First-principles data

Formula	System	Functional	Remark	Result
Co-segregated Rh(111)/TiN(001) coincidence interface	Γ = 1/1.00 atoms/nm², 16:11 interface supercell, twisted by 4.3°, TiN lattice strained 2.4% and -0.8%	RPBE	the same calculation in r2SCAN missed its lab check; an idealized interface, with no sites tried inside the TiN	effect of solute on work of separation, per solute atom, Rice-Wang (positive = cohesion-enhancing, negative = embrittling), Rh-side fracture surface carrying the solute -0.05 eV
fluorine impurity at the (10-13)[1-210] symmetric tilt boundary in hexagonal close-packed ruthenium	one impurity atom per 0.67 nm²	GGA-PBEsol	only its sign in r2SCAN was checked against measurements	ΔW_sep per solute atom (Rice-Wang), as-cleaved solute site, negative for embrittlement -3.22 eV
Cl at the Σ11 (113)[1-10] symmetric tilt grain boundary in fcc Ag	one solute atom per 0.70 nm²	RPBE	only its sign in r2SCAN was checked against measurements	change in ideal work of separation per segregant atom, Rice-Wang thermodynamic model, segregant at its most favourable site on either fracture surface (negative if embrittling) -1.78 eV
Y at the Σ5 (001) twist GB in fcc Cu	one impurity atom per 0.64 nm²	RPBE	only its sign in r2SCAN was checked against measurements	change in ideal work of separation per segregant atom, Rice-Wang thermodynamic model, segregant at its most favourable site on either fracture surface (negative if embrittling) -0.31 eV
Ti segregated at the Σ9 (221)[1-10] symmetric tilt grain boundary in fcc Ir	one impurity atom per 0.89 nm²	RPBE	only its sign in r2SCAN was checked against measurements	change in ideal work of separation per segregant atom, Rice-Wang thermodynamic model, segregant at its most favourable site on either fracture surface (negative if embrittling) -0.31 eV
Sn substituting for W at the (114)[1-10] symmetric tilt grain boundary in C11b WSi2	one solute atom per 0.82 nm²	GGA-PBEsol	not checked against measurements	change in ideal work of separation per segregant atom, Rice-Wang thermodynamic model, segregant at its most favourable site on either fracture surface (negative if embrittling) -3.58 eV
Nb_Al at the Σ5 (310)[001] STGB of CsCl-type RhAl	one impurity atom per 0.84 nm²	r²SCAN	not checked against measurements	ΔW_sep per solute atom (Rice-Wang), as-cleaved solute site, negative for embrittlement 0.46 eV; change in work of separation per unit area (solute left in its as-cleaved position) 0.09 J/m2; E(solute at its as-cleaved free-surface site) − E(solute substituted in bulk RhAl) -0.68 eV
interfacial Mo in the Cu(111)/N-TiN(111) coincidence interface (N-terminated TiN)	Γ = 1/0.66 atoms/nm², 4:3 interface supercell, twisted by 30°, TiN lattice strained -2.4% and -2.4%	GGA-PBEsol	the same calculation in r2SCAN missed its lab check; an idealized interface, with no sites tried inside the TiN; the two sides sheared, so it depends on the coverage	Rice-Wang embrittlement energy per solute atom, signed negative for embrittlers and positive for cohesion enhancers, solute ending up on the TiN fracture surface -1.26 eV
Ca at the coincidence interface of Cu(111) with bcc Ta(110)	one solute atom per 0.78 nm², matched at 14:10 surface cells, rotated by 10.2°, Ta strained by 3.1% and -2.7%	GGA-PBEsol	the same calculation in r2SCAN missed its lab check; an idealized interface, with no sites tried inside the Ta; the conductor would break within itself first	effect of solute on work of separation, per solute atom, Rice-Wang (positive = cohesion-enhancing, negative = embrittling), Ta-side fracture surface carrying the solute -1.82 eV
Al substituting for Co at the coincidence interface of B20 CoSi(001) with N-terminated TiN(111)	Γ = 1/1.15 atoms/nm², 6:15 interface supercell, twisted by 0°, TiN lattice strained 1.5% and -2.4%	RPBE	the same calculation in r2SCAN missed its lab check; an idealized interface, with no sites tried inside the TiN; the host has moments that may be an artifact; the interface was relaxed in a higher electronic state	Rice-Wang embrittlement energy per solute atom, signed negative for embrittlers and positive for cohesion enhancers, solute ending up on the TiN fracture surface -0.57 eV
Si-site C substitution at the coincidence interface joining tetragonal MoSi2(110) to Ru(0001)	1.24 nm² of interface per solute atom, supercell with 7:19 surface cells, rotation angle 4.2°, in-plane strains in Ru of 1.6% and 1.3%	GGA-PBEsol	the same calculation in r2SCAN missed its lab check; an idealized interface, with no sites tried inside the Ru; the conductor would break within itself first	effect of solute on work of separation, per solute atom, Rice-Wang (positive = cohesion-enhancing, negative = embrittling), Ru-side fracture surface carrying the solute -1.07 eV
Co substituting for Al at the coincidence interface of Al-terminated θ-CuAl2(001) with two sheets of graphene	solute coverage of one atom per 1.08 nm², surface unit cells matched 3:20, relative rotation 15°, 3.5% and -0.4% strain on graphene	r²SCAN+rVV10	the same calculation in r2SCAN missed its lab check; an idealized interface, with no sites tried inside the graphene	Rice-Wang embrittlement energy per solute atom, signed negative for embrittlers and positive for cohesion enhancers, solute ending up on the CuAl2 fracture surface -0.06 eV; shift in the work of separation per unit interface area due to segregation, for cleavage leaving the solute on CuAl2 -0.01 J/m2
Ru substituting for Si at the Σ5 (310)[001] symmetric tilt grain boundary in fluorite CoSi2	one impurity atom per 0.89 nm²	GGA-PBEsol	not checked against measurements; the fracture surfaces are metastable	change in ideal work of separation per segregant atom, Rice-Wang thermodynamic model, segregant at its most favourable site on either fracture surface (negative if embrittling) -1.25 eV
H impurity at the Σ9 (221)[1-10] symmetric tilt grain boundary in body-centered cubic W	one impurity atom per 0.90 nm²	r²SCAN	only its sign was checked against measurements	change in ideal work of separation per segregant atom, Rice-Wang thermodynamic model, segregant at its most favourable site on either fracture surface (negative if embrittling) -1.03 eV; ΔW_sep (solute at its lowest-energy fracture-surface site) -0.18 J/m2
Ni at the Cu(111)/N-terminated wurtzite AlN(000-1) coincidence interface	Γ = 1/0.72 atoms/nm², 13:9 interface supercell, twisted by 13.9°, AlN lattice strained -2.2% and -2.2%	GGA-PBEsol	the same calculation in r2SCAN missed its lab check; an idealized interface, with no sites tried inside the AlN; the cell's two interfaces act on each other across the thin layer; the conductor would break within itself first; the fracture surfaces are metastable	effect of solute on work of separation, per solute atom, Rice-Wang (positive = cohesion-enhancing, negative = embrittling), Cu-side fracture surface carrying the solute 0.05 eV
Ar at the Σ11 (332)[1-10] symmetric tilt grain boundary in bcc Mo	one solute atom per 0.93 nm²	r²SCAN	only its sign was checked against measurements	ΔW_sep per solute atom (Rice-Wang), as-cleaved solute site, negative for embrittlement -5.46 eV; change in work of separation per unit area (solute left in its as-cleaved position) -0.94 J/m2